Computed values

When Al7PAs6 [R3m, No. 160] ((0001) plane strained biaxially by +1%) is calculated with r²SCAN, the strain normal to the (0001) plane is -0.458 %. When InBi4Se7 [P-3m1] (+1% biaxial strain in the (0001) plane) is calculated with r²SCAN+D3(BJ), the strain normal to the (0001) plane is -1.244 %. We ran r²SCAN on Hf6PtSn [P-3, No. 147] ((0001) plane strained biaxially by +3%) and found that its strain normal to the (0001) plane is -2.429 %. We ran HSE on K2ScInO4 [P-6m2, No. 187] ((0001) plane strained biaxially by +1%) and found that its strain normal to the (0001) plane is -0.433 %. When Ta2VWN4 [P3m1, No. 156] ((0001) plane strained biaxially by -3.6%) is calculated with r²SCAN, the strain normal to the (0001) plane is 1.627 %. We ran HSE on CaMgPH [R-3m] (+1% biaxial strain in the (0001) plane) and found that its strain normal to the (0001) plane is -0.639 %. We ran r²SCAN on Ga5AlN3As3 [P3m1] (+2.4% biaxial strain in the (0001) plane) and found that its strain normal to the (0001) plane is -1.094 %. When Ir3CuAl6 [P3m1] (+1% biaxial strain in the (0001) plane) is calculated with r²SCAN, the strain normal to the (0001) plane is -0.658 %.